[HSE06 (partly with r²SCAN force constants) + T-matrix and Boltzmann transport] 4H-silicon carbide, fluorine substitutional on carbon (F_{C}), 4H polytype, hexagonal (h) C site, neutral, 1 unpaired electron, F relaxed off the site, 1e20 defects/cm³ (remark: the same calculation in r2SCAN missed its lab check; leaves out scattering by the defect's spin or reorientation; from a small supercell, whose images affect the defect strongly; rough, as a distortion around the defect is nearly unstable): mean phonon relaxation rate due to defect scattering at 2 THz = 1.1 ns⁻¹, mean phonon relaxation rate due to defect scattering at 3 THz = 13 ns⁻¹, mean phonon relaxation rate due to defect scattering at 4 THz = 230 ns⁻¹, mean phonon relaxation rate due to defect scattering at 6 THz = 120 ns⁻¹, mean phonon relaxation rate due to defect scattering at 8 THz = 150 ns⁻¹, mean phonon relaxation rate due to defect scattering at 12 THz = 110 ns⁻¹
[r²SCAN + T-matrix and Boltzmann transport] β-gallium oxide, oxygen monovacancy (V_O), 3-fold O site, two of its bonds to octahedral Ga, q = +2, without phonon-carrier scattering, defect density 1e20 cm⁻³ (remark: this method missed its lab check on dopants that give free carriers; the defect's scattering is probably a little low; the longest shear waves are probably too slow; a lower structure may have been missed; this charge state may not be the stable one): mean phonon relaxation rate due to defect scattering at 1 THz = 2.4 ns⁻¹
[PBEsol (partly with r²SCAN force constants) + T-matrix and Boltzmann transport] wurtzite gallium nitride in No. 186, calcium substitutional on gallium (Ca_{Ga}), N_defect = 1e20 cm^-3, charge state -1, free-carrier scattering omitted (remark: the same calculation in r2SCAN missed its lab check on dopants that give free carriers; the defect's scattering is probably a little low): mean phonon relaxation rate due to defect scattering at 1 THz = 0.17 ns⁻¹, mean phonon relaxation rate due to defect scattering at 1.5 THz = 0.91 ns⁻¹, mean phonon relaxation rate due to defect scattering at 2 THz = 3.1 ns⁻¹, mean phonon relaxation rate due to defect scattering at 3 THz = 26 ns⁻¹, mean phonon relaxation rate due to defect scattering at 4 THz = 70 ns⁻¹, mean phonon relaxation rate due to defect scattering at 6 THz = 18 ns⁻¹
[HSE06 (partly with r²SCAN force constants) + T-matrix and Boltzmann transport] carbon (C) in No. 227, substitutional nickel dopant (Ni_{C}), defect charge +1, spin moment 1 μB, 1×10²⁰ defects per cm³, phonon-electron scattering not included (remark: the same calculation in r2SCAN missed its lab check on dopants that give free carriers; leaves out scattering by the defect's spin or reorientation; rough, as its spin state depends on the k-points; rough, as a distortion around the defect is nearly unstable): mean phonon relaxation rate due to defect scattering at 4 THz = 35 ns⁻¹, mean phonon relaxation rate due to defect scattering at 6 THz = 29 ns⁻¹, mean phonon relaxation rate due to defect scattering at 8 THz = 280 ns⁻¹, mean phonon relaxation rate due to defect scattering at 12 THz = 190 ns⁻¹, mean phonon relaxation rate due to defect scattering at 16 THz = 170 ns⁻¹, mean phonon relaxation rate due to defect scattering at 24 THz = 120 ns⁻¹
[r²SCAN + T-matrix and Boltzmann transport] w-aluminum nitride, platinum substitutional on aluminum (Pt_{Al}), neutral charge state, spin moment 3 μB, defect density 1×10²⁰ cm⁻³ (remark: this method missed its lab check; leaves out scattering by the defect's spin or reorientation): mean phonon relaxation rate due to defect scattering at 2 THz = 210 ns⁻¹, mean phonon relaxation rate due to defect scattering at 3 THz = 69 ns⁻¹, mean phonon relaxation rate due to defect scattering at 4 THz = 35 ns⁻¹, mean phonon relaxation rate due to defect scattering at 6 THz = 47 ns⁻¹, mean phonon relaxation rate due to defect scattering at 8 THz = 87 ns⁻¹, mean phonon relaxation rate due to defect scattering at 12 THz = 110 ns⁻¹